Computed values

B3LYP-D4/C-PCM gives H₃PO₄-promoted aqueous Si–Br hydrolysis in Si(SiH₃)₃–Br (a model cluster for Si after halogen etching) (with 3 extra explicit water molecules and 1 M etchant, via an associative route) (remark: this method missed its lab check; rough, as its top isn't a saddle) a Gibbs free energy at 25 °C of the upper point relative to the lower point (points taken from the ωB97M-V barrier) of 51.4 kJ/mol. B3LYP-D4/C-PCM predicts that the aqueous cleavage of the Si-H bond of Si(OH)2F-H by water (3 further explicit waters, in pure water, associative path) (remark: this method missed its lab check) has a Gibbs free energy at 25 °C of the upper point relative to the lower point (points taken from the ωB97M-V barrier) of 90.2 kJ/mol. B3LYP-D4/C-PCM predicts that the aqueous oxidation of the Si-Si bond of SiH3-SiH3 (a cluster model of silicon) by peracetic acid with HF (one-step oxidation mechanism, with 3 additional explicit waters, etchant as a preformed complex at 1 M) (remark: this method missed its lab check) has a Gibbs free energy at 25 °C of the upper point relative to the lower point (points taken from the ωB97M-V barrier) of 108.0 kJ/mol. B3LYP-D4/C-PCM gives the aqueous cleavage of the Si-Si bond of Si(OH)-Si at a corner of a ten-atom cage cut from silicon and capped with H, as on a (111) face (a cluster model of silicon) by water (3 additional explicit water molecules, pure water, associative mechanism) (remark: this method missed its lab check) a Gibbs free energy at 25 °C of the upper point relative to the lower point (points taken from the ωB97M-V barrier) of 110.6 kJ/mol.